First-principles data

According to PW6B95-D3(BJ)//ωB97X-D3(BJ), the WF5···GeH3F product complex formed by gas-phase abstraction from WF6 by GeH3 (total electron spin 1/2) (remark: not checked against measurements; strong spin-orbit coupling is left out) has an enthalpy at 298 K with respect to the infinitely separated reactants of -119.8 kJ/mol. At the r2SCAN-D4//ωB97X-D3(BJ) level, the reactant complex of the gas-phase abstraction Cu(iPr-amd) + O → Cu(CH3CH(CH3)NC(CH2)NCH(CH3)CH3) + OH (triplet; iPr-amd: N,N'-diisopropylacetamidinate) (remark: not checked against measurements) shows an enthalpy at 298 K with respect to the infinitely separated reactants of -326.4 kJ/mol. According to PBE0-D3(BJ)//ωB97X-D3(BJ), the reactant complex of the gas-phase abstraction Si(CH3)3(N(CH3)2) + Br → Si(CH3)3(N(CH2)(CH3)) + HBr (doublet) (remark: not checked against measurements) has an enthalpy at 298 K with respect to the infinitely separated reactants of -79.6 kJ/mol. At the PBE0-D3(BJ)//ωB97X-D3(BJ) level, the reactant complex of the gas-phase protolysis Rh(hfac)(CO)2 + HN(CH3)2 → Rh(N(CH3)2)(CO)2 + Hhfac (singlet; Hhfac: hexafluoroacetylacetone (enol), hfac: hexafluoroacetylacetonate) (remark: not checked against measurements) shows an enthalpy at 298 K with respect to the infinitely separated reactants of -39.7 kJ/mol.